Q: What does r²SCAN + SOC give for Sc(ClO4)2(OH)·H2O (#14)?
A: The energy separation of the spin-split valence bands is 0.00 meV, the VB spin-splitting coefficient α is 0.00 eV Å, the spin splitting of the conduction band is 0.00 meV and the conduction band spin splitting parameter αc is 0.00 eV Å.